Simulation summary

- Fe6PdPt3Ni4 in P1: HSE03 (remark: doubtful: it includes the strain energy of another functional's geometry) mixing energy relative to Fe3Pt2Ni2 and Fe3Pd2Ni2 in the C2/m structure -6.948 meV/atom